First-principles data

formula & space group & system & theory & remark & binding-energy shift of the Sr 3d photoemission peak from its position in the defect-free material [eV] \\
\hline
tetragonal SrTiO3 & I4/mcm & Cd on Ti's site, charge -2, atom: Sr with 12 O at 2.59 to 2.98 Å, 3.4 Å from the defect & PBEsol ΔSCF on r2SCAN geometries & such values missed their lab check, which had only other elements & 0.15 \\